DFT results

r²SCAN gives an O atom (bonded to 2 Ga and 2 Zn; 2.68 Å from the defect) at interstitial H (charge -1; as H on metal; nearest metals Ga at 1.7 Å, Zn at 1.8 Å, Ga at 2.2 Å, Zn at 3.0 Å and Ga at 3.1 Å) in amorphous gallium zinc oxide with an atomic Ga:Zn ratio of 2:1 (remark: not checked against measurements; a learned potential made the glass; usually not the lowest form at this charge; without the cell's charged background, about 0.2 eV higher per unit of positive charge; with the core hole its sign may differ) an initial-state O 1s binding-energy shift (relative to its element's mean in the defect-free film) of -0.19 eV and an initial-state O 1s binding-energy shift (relative to the same atom without the defect) of -0.11 eV.